Simulation summary

r2SCAN+rVV10 gives a neutral N atom on Si's site in SiC (4H polytype, (000-1) face, H-covered) (simulation box cross-sectional area: 0.98 nm2) (remark: includes a rearrangement of the surface; its k-points omit Γ, so the gap may be too wide; the dopant has lost some of that site's bonds) a computed gap of the thin slab with its surface states (with N in the second atomic layer) of 1.34 eV and a computed gap of the thin slab with its surface states (with N in the fourth atomic layer) of 1.11 eV.
B3LYP-D4/C-PCM gives the rupture of the silicon-silicon bond of SiH2-SiH2 by the aqueous HF2⁻ anion in the SiH2(SiH2)4 ring used to model amorphous silicon (3 additional explicit water molecules, 1 M etchant, associative mechanism) (remark: this method missed its lab check; rough, as its top isn't a saddle) a free energy difference at 25 °C between the two points that fix the ωB97M-V barrier (upper minus lower) of 105.2 kJ mol⁻¹.